| formula | symmetry | system | functional | result |
|---|---|---|---|---|
| TlFeS2 | C2/m, No. 12 | neutral interstitial Tl, 32-atom cell | HSE06 hybrid DFT | net spin moment of the cell 25 μB; largest spin moment on one atom 3.042 μB |
| Sn2Si6C5Ge3 | Pm, No. 6 | - | HSE06 hybrid DFT | density of states within about 0.4 eV of the Fermi level 0.125 states/eV per atom |